| Compound | Case | Theory | Remark | Wave number (harmonic) [cm-1] |
|---|---|---|---|---|
| amorphous SiO2 with 4.1 OH/nm² | band of the antisymmetric Si-O stretch of O bonded to two Si (one mode per cell) at the reacting site after the step O-H* + SiMe3(OMe) → O-SiMe2(OMe)* + CH4, A_cell = 1.5 nm² | r2SCAN+rVV10 | such values missed their lab check in r2SCAN+rVV10; one small patch, and a learned potential made the glass; the product may have lower forms | 1122 |
| hydroxylated monoclinic HfO2(-111), with 2.3 terminal OH and 2.3 bridging OH per nm² | band of the antisymmetric Mo-Cl stretch of Cl bonded to Hf and Mo (one mode per cell) at the reacting site after the step O-H* + MoOCl4 → O-MoOCl3* + HCl, 1.3 nm² cell | GGA-PBEsol | such values missed their lab check in r2SCAN+rVV10; other bonds also changed, which the equation doesn't show; the product may have lower forms; less sure, as it couples to atoms that were held | 349 |
| pristine Ru(0001) | band of the antisymmetric stretch of H bonded to Ru and Si (mixed with the bend of SiH bonded to three Ru; symmetric stretch of H bonded to Ru and Si; one mode per cell) at the reacting site before the step SiH3* → SiH2* + H* (earlier: SiH4 dissociates at its bond to H), A_cell = 1.0 nm² | rev-vdW-DF2 | such values missed their lab check in r2SCAN+rVV10; other bonds also changed, which the equation doesn't show | 663 |
| amorphous InGaZnO4 with 6.9 OH per nm² | band of the bend of OH bonded to Ga (the lower in wavenumber of 2 such; one mode per cell) at the reacting site before the step O-H* + O-AlMe2* → (O)2AlMe* + CH4 (earlier: AlMe3 monomer binds at O-H and loses Me as CH4), 1.2 nm² cell | rev-vdW-DF2 | such values missed their lab check in r2SCAN+rVV10; one small patch, and a learned potential made the glass | 845 |